Computed values

Formula	System	Functional	Remark	Result
am-InGaZnO4	O atom (bonded to 3 In and 1 Zn; 2.77 Å from the defect) at an O vacancy holding two H (charge +2; as one H on metal and a hydroxyl; the missing O was bonded to 3 In and 1 Zn; nearest metals In at 1.8 Å, Zn at 2.0 Å, In at 2.4 Å, In at 2.6 Å and Ga at 3.5 Å)	HSE06 on r2SCAN geometries	such values missed their lab check; a learned potential made the glass; includes a lasting rearrangement of the glass	¹⁷O quadrupolar coupling constant C_Q 2.99 MHz
amorphous In-Ga-Zn oxide (In:Ga:Zn = 1:1:2)	O atom (bonded to 1 In and 3 Zn; 3.85 Å from the defect) at an O vacancy holding one H (charge -1; as H on metal; the missing O was bonded to 1 In and 2 Zn; nearest metals Zn at 1.9 Å, Zn at 2.3 Å, Zn at 2.9 Å, In at 2.9 Å and Zn at 3.3 Å)	r2SCAN	such values missed their lab check; a learned potential made the glass; it may ionize in a larger cell; metals trap two of the electrons, and in HSE06 such forms are almost never as stable as charge +1; includes a lasting rearrangement of the glass	¹⁷O quadrupolar coupling constant C_Q -2.94 MHz; electric field gradient asymmetry parameter 0.61